Calculated properties

scandium titanium manganese phosphide (Sc₃TiMnP₅) (P6₃mc) / r2SCAN+rVV10 / cell volume per atom 17.3 Å³/atom
calcium lead iridium oxide (CaPb₂IrO₆) (P2₁/c) / r2SCAN / magnetic moment 0.00 μ_B/atom
GaGeSb (Imma) / r2SCAN+rVV10 / ΔEf 0.02 eV per atom
Mn14CoGe (Pm-3m), (110) surface / r2SCAN / γ_surf 1.49 J/m²
lutetium iron cobalt carbide (Lu₂FeCoC₂) (P4₂/mcm) / PBEsol / magnetic moment 0.00 μ_B/atom
In₂TeS₅ (I-4) / r2SCAN+rVV10 / theoretical density 4.37 g/cm3 / energy relative to competing phases 55 meV/atom / E_coh per atom 3.33 eV per atom
HgCuPo₂ (R-3m) / the relaxation of a second structure type (r2SCAN+rVV10) / DFT band gap change on transformation to the chalcopyrite structure 0.00 eV / (V_chalcopyrite − V_original)/V_original 22.9 %
iron aluminum germanide (Fe₆Al₉Ge) (P4mm) / r2SCAN / largest site-resolved magnetic moment 1.21 Bohr magnetons / saturation magnetic polarisation Js 0.01 T / Fermi-level spin polarization magnitude 19 % / ferromagnetic stabilization energy relative to the lowest competing magnetic order -79 meV per magnetic atom
Ba2SnGeO6 (Fm-3m) / r2SCAN / theoretical density 7.20 g/cm3 / energy relative to competing phases 84 meV/atom / E_coh per atom 5.22 eV per atom
magnesium zirconium tin oxide (MgZr₂SnO₆) (Pc) / r2SCAN+rVV10 / cell volume per atom 13.2 Å³/atom
bismuth ruthenium fluoride (BiRuF₇) (I4/m) / r2SCAN+rVV10 / ΔEf -2.15 eV per atom
calcium iron indium oxide (CaFeIn₃O₄) (Cm) / r2SCAN / ΔEf -1.70 eV per atom